Calculated properties

V₂FeIr [P4/mmm, #123] | r2SCAN | crystallographic density D_x 11.06 g/cm3 | ΔE vs. competing phases 181 meV atom⁻¹ | cohesive energy E_c 5.54 eV per atom | electronic DOS g(E_F) 0.72 per eV per atom
La₃Mn₂N₆ [I4/mmm, #139] | r2SCAN | crystallographic density D_x 6.75 g/cm3 | ΔE vs. competing phases 36 meV atom⁻¹ | cohesive energy E_c 5.39 eV per atom | electronic DOS g(E_F) 0.35 per eV per atom